First-principles data

DFT-LDA predicts that Na2Hg intermetallic in I4/mcm (remark: without LO-TO splitting) has a highest zone-center phonon of 205 cm-1.
GGA-PBEsol predicts that Si2N2O in Cmc21 (-1.2% equibiaxial strain in (010)) has an energy relative to the unstrained cell of 3.661 meV/atom and a mean in-plane stress, positive in tension of -3.859 GPa.
HSE gives PtPdSe2S2 in P21 (+1.5% [100] uniaxial strain) a calculated band gap of 0.86 eV.
GGA-PBEsol predicts that CuSbC2O6 in R-3 (at 1.5 GPa) has a lattice constant a of 4.871 Å, a lattice constant c of 15.88 Å, a density of 4.663 g/cm³, a mean distance to the nearest neighbour of 1.487 Å, a shortest distance from Sb to its first shell of neighbours of 2.315 Å and a longest distance from Sb to its first shell of neighbours of 2.315 Å.